First-principles data

Within DFT (PBEsol), the (111) surface of VCr in Fd-3m (13.3 Å film) is found to have an E_vac − EF of 4.12 eV.